Compound	Case	Method	Remark	Reaction energy of the ligand's uptake [eV]
bare MgO(100)	reaction MgCl2* + CH3CN(g) → MgCl2(CH3CN)* at a top Mg atom (originally bonded to 5 O), 1.41 nm² cell	RPBE//r2SCAN+rVV10	not checked against measurements; a state may be metastable	0.17